First-principles data

LAK on r2SCAN geometries run on amorphous GaZnO_x (Ga/Zn = 1/5), H atom (neighbours Ga at 1.62 Å (which has 3 O), Zn at 1.90 Å (3 O); nearest O at 2.74 and 2.78 Å) at an O vacancy holding two H (charge +2; as one H on metal and a hydroxyl; the missing O was bonded to 2 Ga and 1 Zn; nearest metals Ga at 1.7 Å, Zn at 2.0 Å, Ga at 2.9 Å, Zn at 3.0 Å and Ga at 3.3 Å) (remark: such values missed their lab check, which had only other elements; a learned potential made the glass) finished: ²H C_Q = 0.065 MHz, quadrupolar asymmetry parameter ηQ = 0.30
r2SCAN meta-GGA run on a-InGaZnO (In:Ga:Zn = 3:1:1), H atom (neighbours In at 1.80 Å (which has 5 O), In at 2.18 Å (5 O); nearest O at 2.56 and 2.65 Å) at interstitial H (charge -1; as H on metal; nearest metals In at 1.8 Å, In at 2.2 Å, In at 2.8 Å, Ga at 3.6 Å and In at 3.6 Å) (remark: such values missed their lab check, which had only other elements; a learned potential made the glass; the structure isn't a minimum in HSE06; usually not the lowest form at this charge; includes a lasting rearrangement of the glass) finished: ²H C_Q = 0.046 MHz, quadrupolar asymmetry parameter ηQ = 0.60
HSE06 on r2SCAN geometries run on a-InGaZnO (In:Ga:Zn = 5:1:6), H atom (of a hydroxyl; nearest O at 0.981 and 1.87 Å; its O has Zn at 2.02 Å (which has 4 O), Zn at 2.04 Å (5 O), In at 2.42 Å (5 O)) at interstitial H (charge -1; as a hydroxyl; nearest metals Zn at 2.3 Å, Zn at 2.6 Å, In at 2.7 Å, In at 2.9 Å and In at 2.9 Å) (remark: such values missed their lab check, which had only other elements; a learned potential made the glass; it may ionize in a larger cell; metals trap two of the electrons, and in HSE06 such forms are almost never as stable as charge +1; includes a lasting rearrangement of the glass) finished: ²H C_Q = 0.249 MHz, quadrupolar asymmetry parameter ηQ = 0.07
r2SCAN meta-GGA run on amorphous In-Zn oxide (In:Zn = 1:5), H atom (neighbours Zn at 1.67 Å (which has 3 O), Zn at 1.73 Å (2 O), Zn at 1.93 Å (3 O); nearest O at 2.52 and 2.67 Å) at interstitial H (charge -1; as H on metal; nearest metals Zn at 1.7 Å, Zn at 1.7 Å, Zn at 1.9 Å, Zn at 3.1 Å and Zn at 3.2 Å) (remark: such values missed their lab check, which had only other elements; a learned potential made the glass; usually not the lowest form at this charge) finished: ²H C_Q = -0.048 MHz, quadrupolar asymmetry parameter ηQ = 0.37